We ran harmonic transition-state theory on optB88-vdW//rev-vdW-DF2 on the H-transfer step from adsorbed CH$_3$C(CH$_2$)CH$_3$ to the Ru(10$\bar{1}$5) surface, CH$_3$C(CH$_2$)CH$_3$* → CH$_3$C(CH)CH$_3$* + H* (remark: the same calculation in rev-vdW-DF2 missed its lab check on barriers) and found that its log₁₀ of the forward rate constant k$_f$ (s⁻¹) at 200 °C is 7.3, its log₁₀ of the forward rate constant k$_f$ (s⁻¹) at 300 °C is 8.3, its log₁₀ of the forward rate constant k$_f$ (s⁻¹) at 400 °C is 9.0, its base-10 logarithm of the per-site reverse rate constant in s⁻¹ at 300 °C and unit coverages is 7.4 and its common logarithm of the reaction probability per molecule striking the surface from the gas at 300 °C is 0.0. When the reaction CH2CHC* → CHCHC* + H* on Mo(110) is calculated with harmonic transition-state theory on r2SCAN+rVV10//rev-vdW-DF2 (remark: the same calculation in rev-vdW-DF2 missed its lab check on barriers), the log₁₀ of the forward rate constant k$_f$ (s⁻¹) at 200 °C is 9.8, the log₁₀ of the forward rate constant k$_f$ (s⁻¹) at 300 °C is 10.4, the log₁₀ of the forward rate constant k$_f$ (s⁻¹) at 400 °C is 10.9 and the base-10 logarithm of the per-site reverse rate constant in s⁻¹ at 300 °C and unit coverages is 4.0. When splitting of CH$_3$C(CH)CH* into CH$_3$CCH* + CH* on the mixed aluminum/iridium-terminated IrAl(110) surface is calculated with harmonic transition-state theory on rev-vdW-DF2 (remark: this method missed its lab check on barriers), the log₁₀ of the forward rate constant k$_f$ (s⁻¹) at 200 °C is -0.6, the log₁₀ of the forward rate constant k$_f$ (s⁻¹) at 300 °C is 1.6, the log₁₀ of the forward rate constant k$_f$ (s⁻¹) at 400 °C is 3.1 and the base-10 logarithm of the per-site reverse rate constant in s⁻¹ at 300 °C and unit coverages is 1.9. When the reaction Co(tmeda)(C2H5)Cl* → Co(tmeda)(C2H4)Cl* + H* on Al/Co-terminated CoAl(110) (tmeda: tetramethylethylenediamine) is calculated with harmonic transition-state theory on RPBE//rev-vdW-DF2 (remark: the program warned about an electronic state), the log₁₀ of the forward rate constant k$_f$ (s⁻¹) at 200 °C is 10.0, the log₁₀ of the forward rate constant k$_f$ (s⁻¹) at 300 °C is 10.5 and the log₁₀ of the forward rate constant k$_f$ (s⁻¹) at 400 °C is 10.9.